Simulation summary

Compound, Symmetry, System, Functional, Result
Mn3Ni3O8, "R-3m, No. 166", -, PBE+U, cell volume per atom 11 Å³/atom
ZrMo3N4, "Cmmm, No. 65", on the lattice of ZrTi3N4, DFT (PBE), DOS within ~0.2 eV of E_F 0.630 states/eV per atom
Nb3N2, "R-3m, No. 166", -, DFT (PBE), DOS within ~0.2 eV of E_F 0.449 states/eV per atom
Al2AsSb, R3m, +0.8% biaxial strain in the (0001) plane, PBE+D3, m_h* (harmonic average over directions) 0.183 m_e; mean biaxial stress (tension positive) 1.002 GPa